DFT results

HSE06 gives BeCuGaSe3 (space group Cc, monoclinic) a calculated smallest direct gap of 2.155 eV.